With GGA-PBEsol, we obtain for the scandium bismuth oxide ScBiO3 (R-3, No. 148) (at p = 2 GPa) an ε(0) of 33.
With r2SCAN meta-GGA, we obtain for Sr2CaB2O6 (C2/m, No. 12) an ε(0) of 11.